DFT results

rev-vdW-DF2 gives an ordered monolayer of the sulfonic acid C10H5F17O3S (R-SO3H → RSO3* + ½ H2, R = 1H,1H,2H,2H-perfluorodecyl) on bare (100)-oriented TiN surface (2.8 molecules per nm², 1 per cell) a number of gauche bonds in the tails of 0 per cell, a mean number of bonds to the surface of 2 per molecule and a mean bond length from the molecule's O to the surface's Ti of 2.13 Å. rev-vdW-DF2 gives an ordered monolayer of the sulfonic acid C18H38O3S (R-SO3H → RSO3* + ½ H2, R = octadecyl) on pristine Ta(110) (3.72 molecules per nm², 2 per cell) a number of gauche bonds in the tails of 0 per cell, a mean number of bonds to the surface of 2.5 per molecule and a mean bond length from the molecule's O to the surface's Ta of 2.20 Å.